Calculated properties

r2SCAN + SOC run on C19H14Cl2O3 [P21, no. 4] finished: spin splitting of the valence band = 0.00 meV, CB spin splitting = 0.00 meV